Calculated properties

At the transition-state theory with Eckart tunneling on PW6B95-D3(BJ)//ωB97X-D3(BJ) level, the gas-phase abstraction Ru(MeCp)2 + OH → Ru(cyclo[C(CH2)CHCHCHCH])(MeCp) + H2O (remark: not checked against measurements; overstated, as the saddle lies below the reactants) shows a log10 of the high-pressure-limit rate constant (cm³ molecule⁻¹ s⁻¹) at 100 °C of -10.7, a log10 of the high-pressure-limit rate constant (cm³ molecule⁻¹ s⁻¹) at 200 °C of -11.1, a log10 of the high-pressure-limit rate constant (cm³ molecule⁻¹ s⁻¹) at 300 °C of -11.4 and a log10 of the high-pressure-limit rate constant (cm³ molecule⁻¹ s⁻¹) at 400 °C of -11.6.
According to transition-state theory with Eckart tunneling on PBE0-D3(BJ)//ωB97X-D3(BJ), the homogeneous gas-phase protolytic reaction between SiBr2Cl2 and HCl producing SiBrCl3 and HBr (remark: the same calculation in ωB97M-V missed its lab check on rates) has a log10 of the high-pressure-limit rate constant (cm³ molecule⁻¹ s⁻¹) at 100 °C of -34.1, a log10 of the high-pressure-limit rate constant (cm³ molecule⁻¹ s⁻¹) at 200 °C of -29.7, a log10 of the high-pressure-limit rate constant (cm³ molecule⁻¹ s⁻¹) at 300 °C of -26.7 and a log10 of the high-pressure-limit rate constant (cm³ molecule⁻¹ s⁻¹) at 400 °C of -24.7.
According to transition-state theory with Eckart tunneling on ωB97M-V//ωB97X-D3(BJ), the ligand-exchange pathway from TiHF3 + SiH4 to TiH2F2 + SiH3F in the gas phase (remark: not checked against measurements) has a log10 of the high-pressure-limit rate constant (cm³ molecule⁻¹ s⁻¹) at 100 °C of -25.7, a log10 of the high-pressure-limit rate constant (cm³ molecule⁻¹ s⁻¹) at 200 °C of -23.0, a log10 of the high-pressure-limit rate constant (cm³ molecule⁻¹ s⁻¹) at 300 °C of -21.2 and a log10 of the high-pressure-limit rate constant (cm³ molecule⁻¹ s⁻¹) at 400 °C of -19.9.
According to transition-state theory with Eckart tunneling on PW6B95-D3(BJ)//ωB97X-D3(BJ), the homogeneous gas-phase protolytic reaction between Si(CH3)4 and PH3 producing CH3Si(CH3)2PH2 and CH4 (remark: the same calculation in ωB97M-V missed its lab check on rates) has a log10 of the high-pressure-limit rate constant (cm³ molecule⁻¹ s⁻¹) at 100 °C of -52.2, a log10 of the high-pressure-limit rate constant (cm³ molecule⁻¹ s⁻¹) at 200 °C of -43.9, a log10 of the high-pressure-limit rate constant (cm³ molecule⁻¹ s⁻¹) at 300 °C of -38.5 and a log10 of the high-pressure-limit rate constant (cm³ molecule⁻¹ s⁻¹) at 400 °C of -34.6.
At the transition-state theory with Eckart tunneling on ωB97M-V//ωB97X-D3(BJ) level, the gas-phase abstraction Ru(CH2CHCH2)2(cod) + CH3 → Ru(cyclo[CH2CH2CHCHCH2CHCHCH])(CH2CHCH2)2 + CH4 (cod: 1,5-cyclooctadiene) (remark: not checked against measurements) shows a log10 of the high-pressure-limit rate constant (cm³ molecule⁻¹ s⁻¹) at 100 °C of -17.4, a log10 of the high-pressure-limit rate constant (cm³ molecule⁻¹ s⁻¹) at 200 °C of -16.6, a log10 of the high-pressure-limit rate constant (cm³ molecule⁻¹ s⁻¹) at 300 °C of -16.0 and a log10 of the high-pressure-limit rate constant (cm³ molecule⁻¹ s⁻¹) at 400 °C of -15.5.
According to transition-state theory with Eckart tunneling on CCSD(T)//ωB97X-D3(BJ), the gas-phase protolysis SiHClI2 + HI → SiHI3 + HCl (remark: the same calculation in ωB97M-V missed its lab check on rates; its basis overbinds saddles with such heavy atoms, so the barrier is probably too low) has a log10 of the high-pressure-limit rate constant (cm³ molecule⁻¹ s⁻¹) at 100 °C of -37.5, a log10 of the high-pressure-limit rate constant (cm³ molecule⁻¹ s⁻¹) at 200 °C of -32.4, a log10 of the high-pressure-limit rate constant (cm³ molecule⁻¹ s⁻¹) at 300 °C of -29.0 and a log10 of the high-pressure-limit rate constant (cm³ molecule⁻¹ s⁻¹) at 400 °C of -26.6.
According to transition-state theory with Eckart tunneling on r2SCAN-D4//ωB97X-D3(BJ), the gas-phase addition Mo((CH3)3CN)2Cl2 + H2 → MoH((CH3)3CNH)((CH3)3CN)Cl2 (remark: not checked against measurements; may be far slower at low pressure) has a log10 of the high-pressure-limit rate constant (cm³ molecule⁻¹ s⁻¹) at 100 °C of -30.9, a log10 of the high-pressure-limit rate constant (cm³ molecule⁻¹ s⁻¹) at 200 °C of -27.1, a log10 of the high-pressure-limit rate constant (cm³ molecule⁻¹ s⁻¹) at 300 °C of -24.6 and a log10 of the high-pressure-limit rate constant (cm³ molecule⁻¹ s⁻¹) at 400 °C of -22.7.
According to transition-state theory with Eckart tunneling on PBE0-D3(BJ)//ωB97X-D3(BJ), the ligand-exchange pathway from AlH2(C2H5) + SiH4 to AlH3 + SiH3CH2CH3 in the gas phase (remark: not checked against measurements) has a log10 of the high-pressure-limit rate constant (cm³ molecule⁻¹ s⁻¹) at 100 °C of -24.5, a log10 of the high-pressure-limit rate constant (cm³ molecule⁻¹ s⁻¹) at 200 °C of -22.2, a log10 of the high-pressure-limit rate constant (cm³ molecule⁻¹ s⁻¹) at 300 °C of -20.7 and a log10 of the high-pressure-limit rate constant (cm³ molecule⁻¹ s⁻¹) at 400 °C of -19.6.
According to transition-state theory with Eckart tunneling on r2SCAN-D4//ωB97X-D3(BJ), the homogeneous gas-phase protolytic reaction between GeClI3 and HI producing GeI4 and HCl (remark: the same calculation in ωB97M-V missed its lab check on rates) has a log10 of the high-pressure-limit rate constant (cm³ molecule⁻¹ s⁻¹) at 100 °C of -30.9, a log10 of the high-pressure-limit rate constant (cm³ molecule⁻¹ s⁻¹) at 200 °C of -27.2, a log10 of the high-pressure-limit rate constant (cm³ molecule⁻¹ s⁻¹) at 300 °C of -24.8 and a log10 of the high-pressure-limit rate constant (cm³ molecule⁻¹ s⁻¹) at 400 °C of -23.1.
At the transition-state theory with Eckart tunneling on CCSD(T)//ωB97X-D3(BJ) level, the bimolecular gas-phase abstraction step H + Ta(CH3)3Cl2 → Ta(CH2)(CH3)2Cl2 + H2 (remark: not checked against measurements; its basis overbinds saddles with such heavy atoms, so the barrier is probably too low) shows a log10 of the high-pressure-limit rate constant (cm³ molecule⁻¹ s⁻¹) at 100 °C of -13.6, a log10 of the high-pressure-limit rate constant (cm³ molecule⁻¹ s⁻¹) at 200 °C of -12.9, a log10 of the high-pressure-limit rate constant (cm³ molecule⁻¹ s⁻¹) at 300 °C of -12.4 and a log10 of the high-pressure-limit rate constant (cm³ molecule⁻¹ s⁻¹) at 400 °C of -11.9.
According to transition-state theory with Eckart tunneling on ωB97M-V//ωB97X-D3(BJ), the homogeneous gas-phase protolytic reaction between Hf(CH3O)3I and HI producing Hf(CH3O)2I2 and CH3OH (remark: this method missed its lab check on rates) has a log10 of the high-pressure-limit rate constant (cm³ molecule⁻¹ s⁻¹) at 100 °C of -14.6, a log10 of the high-pressure-limit rate constant (cm³ molecule⁻¹ s⁻¹) at 200 °C of -14.4, a log10 of the high-pressure-limit rate constant (cm³ molecule⁻¹ s⁻¹) at 300 °C of -14.3 and a log10 of the high-pressure-limit rate constant (cm³ molecule⁻¹ s⁻¹) at 400 °C of -14.2.
At the transition-state theory with Eckart tunneling on PW6B95-D3(BJ)//ωB97X-D3(BJ) level, HfI4 + SiHCl3 → Hf(SiCl3)I3 + HI (silylation, gas phase) (remark: not checked against measurements) shows a log10 of the high-pressure-limit rate constant (cm³ molecule⁻¹ s⁻¹) at 100 °C of -37.2, a log10 of the high-pressure-limit rate constant (cm³ molecule⁻¹ s⁻¹) at 200 °C of -32.4, a log10 of the high-pressure-limit rate constant (cm³ molecule⁻¹ s⁻¹) at 300 °C of -29.3 and a log10 of the high-pressure-limit rate constant (cm³ molecule⁻¹ s⁻¹) at 400 °C of -27.1.
According to transition-state theory with Eckart tunneling on ωB97M-V//ωB97X-D3(BJ), the gas-phase protolysis Ti(N(CH3)2)3Cp + CH3OH → Ti(N(CH3)2)3(CH3O) + CpH (remark: this method missed its lab check on rates; part of the path wasn't followed, so the barrier may be higher) has a log10 of the high-pressure-limit rate constant (cm³ molecule⁻¹ s⁻¹) at 100 °C of -24.1, a log10 of the high-pressure-limit rate constant (cm³ molecule⁻¹ s⁻¹) at 200 °C of -22.3, a log10 of the high-pressure-limit rate constant (cm³ molecule⁻¹ s⁻¹) at 300 °C of -21.0 and a log10 of the high-pressure-limit rate constant (cm³ molecule⁻¹ s⁻¹) at 400 °C of -20.0.
At the transition-state theory with Eckart tunneling on ωB97M-V//ωB97X-D3(BJ) level, the homogeneous gas-phase protolytic reaction between MoOCl4 and PH3 producing MoO(PH2)Cl3 and HCl (remark: this method missed its lab check on rates) shows a log10 of the high-pressure-limit rate constant (cm³ molecule⁻¹ s⁻¹) at 100 °C of -22.2, a log10 of the high-pressure-limit rate constant (cm³ molecule⁻¹ s⁻¹) at 200 °C of -20.4, a log10 of the high-pressure-limit rate constant (cm³ molecule⁻¹ s⁻¹) at 300 °C of -19.2 and a log10 of the high-pressure-limit rate constant (cm³ molecule⁻¹ s⁻¹) at 400 °C of -18.2.
According to transition-state theory with Eckart tunneling on ωB97M-V//ωB97X-D3(BJ), the homogeneous gas-phase protolytic reaction between GeH4 and HN(CH3)2 producing GeH3N(CH3)2 and H2 (remark: this method missed its lab check on rates) has a log10 of the high-pressure-limit rate constant (cm³ molecule⁻¹ s⁻¹) at 100 °C of -38.1, a log10 of the high-pressure-limit rate constant (cm³ molecule⁻¹ s⁻¹) at 200 °C of -33.0, a log10 of the high-pressure-limit rate constant (cm³ molecule⁻¹ s⁻¹) at 300 °C of -29.5 and a log10 of the high-pressure-limit rate constant (cm³ molecule⁻¹ s⁻¹) at 400 °C of -27.0.
According to transition-state theory with Eckart tunneling on PBE0-D3(BJ)//ωB97X-D3(BJ), the gas-phase oxidative addition CuCp + CH3OH → CuH(CH3O)Cp (remark: the same calculation in ωB97M-V missed its lab check on rates; may be far slower at low pressure) has a log10 of the high-pressure-limit rate constant (cm³ molecule⁻¹ s⁻¹) at 100 °C of -23.8, a log10 of the high-pressure-limit rate constant (cm³ molecule⁻¹ s⁻¹) at 200 °C of -21.6, a log10 of the high-pressure-limit rate constant (cm³ molecule⁻¹ s⁻¹) at 300 °C of -20.2 and a log10 of the high-pressure-limit rate constant (cm³ molecule⁻¹ s⁻¹) at 400 °C of -19.1.